Simulation summary

Within DFT (PBEsol), C49 hafnium disilicide is found to have an elastic Debye temperature of 461.7 K.
Within DFT (PBEsol), BHfN2Cl [I-4m2] is found to have an elastic Debye temperature of 318.0 K.
CaMg2Sb2 [P-3m1] was studied in DFT (PBEsol), where its elastic Debye temperature equals 286.6 K.
Within DFT (PBE), Ga3AlP3Sb [Amm2] is found to have an elastic Debye temperature of 370.9 K.
Within PET-OMat-S (machine-learned potential), CGeSi10 [Cm] is found to have an elastic Debye temperature of 571.1 K.
Within DFT (PBE), InBP2 [P-4m2] is found to have an elastic Debye temperature of 449.7 K.
InGa3N2As2 [Pm] was studied in SevenNet-l3i5 (machine-learned potential), where its elastic Debye temperature equals 258.7 K.
Within MACE-MPA-0 (machine-learned potential), AlGa3Sb3As [Cm] is found to have an elastic Debye temperature of 251.0 K.